{"compound": "tetragonal YScN2", "space_group": "P4/mmm", "method": "SevenNet-0+D3(BJ) (machine-learned potential)", "lowest ω_opt(Γ) (< 0 if imaginary) [cm^-1]": 190.2}
{"compound": "ordered Ta0.5Nb0.5S2", "system": "2D form", "method": "DFT (r2SCAN)", "D(E) averaged from about 0.4 eV below to about 0.4 eV above EF [states/eV per atom]": 0.603, "maximum phonon frequency at Γ (simulation cell) [cm^-1]": 391.7}
{"compound": "omega-phase Zr", "system": "(0001) surface plane, 11.4 Å thin film", "lab value": "Zr (α (hcp), P63/mmc): mean surface energy = 1.9 J/m²", "method": "DFT (PBEsol)", "surface formation energy [J/m^2]": 2.22}
{"compound": "ThCu2Si2", "space_group": "I4/mmm", "system": "(100) surface, 4.1 Å film", "method": "DFT (r2SCAN)", "surface formation energy [J/m^2]": 1.71}
{"compound": "ZrO2", "system": "slab model of the (100) surface, thickness t ≈ 10 Å", "method": "DFT (PBE)", "ionization energy [eV]": 7.29}
{"compound": "rhombohedral InCu3O2", "space_group": "R-3m", "system": "(0001) surface plane, 9.7 Å thin film", "method": "WC", "WF [eV]": 4.45}
{"compound": "Ga5AlAs6", "space_group": "P3m1", "system": "In substituting for Ga (site 2 of 5), 1 in 15", "method": "DFT (PBEsol)", "unit-cell edge length a [Å]": 4.024, "c lattice constant [Å]": 19.90, "avg. dopant–NN distance (4 neighbors) [Å]": 2.595, "ΔV/V (per-atom volumes) [%]": 1.142}
{"compound": "BiSb3Se3Te3", "space_group": "Cm", "system": "neutral Te vacancy (site 3 of 3), 30-atom cell", "method": "hybrid DFT (HSE06)", "calculated widest gap in the density of states around EF [eV]": 0.356, "calculated occupied-unoccupied gap [eV]": 0.356}
{"compound": "hexagonal Lu5Sc3Te", "space_group": "P-62m", "method": "DFT (PBE)", "E_f [eV per atom]": -0.25}
{"compound": "HfC", "system": "(001) film, about 12 Å thick, with Zr for the outermost Hf", "method": "DFT (PBEsol)", "D(E) averaged from about 0.2 eV below to about 0.2 eV above EF [states/eV per atom]": 0.157}
{"compound": "WPtNi", "space_group": "Imm2", "system": "(100) surface, 6.8 Å film", "method": "MACE-MPA-0 (machine-learned potential)", "surface formation energy [J/m^2]": 2.62}
{"compound": "tetragonal BaAg2Se2", "space_group": "I4/mmm", "system": "neutral silver-site vacancy (V_Ag), periodic cell with 25 atoms", "method": "DFT (PBE)", "average outward relaxation of the first-neighbor shell around the defect [Å]": -0.079, "greatest distance moved by any host atom [Å]": 0.187}
{"compound": "MnP-type NiSi", "space_group": "Pnma", "system": "(001) surface, 11.1 Å film", "lab value": "NiSi (Pnma): work function = 4.82 eV", "method": "DFT (PBEsol)", "WF [eV]": 4.50}
{"compound": "Li4Zn4As3P", "space_group": "P-43m", "method": "PET-OMAD-S (machine-learned potential)", "bulk modulus [GPa]": 61}
{"compound": "Hf", "system": "slab model of the (10-10) surface, thickness of about 11 Å, with substitution of the outermost Hf by Ta", "method": "DFT (PBE)", "WF [eV]": 4.92}
{"compound": "FeB-type TiSi", "space_group": "Pnma", "system": "(0 1 0) surface plane, 9.1 Å thin film", "method": "DFT (PBEsol)", "WF [eV]": 3.98}